corundum (Al2O3), Co interstitial defect (Co(i)), charge +3, atom: Co with 6 O at 1.88 Å and 2 Al at 2.26 Å, part of the defect; PBEsol ΔSCF on r2SCAN geometries (remark: such values missed their lab check, which had only other elements; less sure, as charge may have moved towards the hole); Co 2p core-level binding energy shift relative to substitutional Co on the Al site in charge state 0 1.74 eV
Pd2Si [P-62m], free-standing 0.19 nm thick (0001) film, 1 atomic layer, both faces Pd/Si-terminated and cut 1.75 Å above the next Pd/Si layer, 300 K, current along [1-100]; PBEsol on rescaled r2SCAN geometries (remark: not checked against measurements); ballistic conductance per unit width at E − E_F = -0.2 eV 2.64 G₀/nm; ballistic conductance per unit width at E − E_F = -0.1 eV 2.67 G₀/nm; ballistic conductance per unit width at E − E_F = +0.1 eV 3.26 G₀/nm; ballistic conductance per unit width at E − E_F = +0.2 eV 3.76 G₀/nm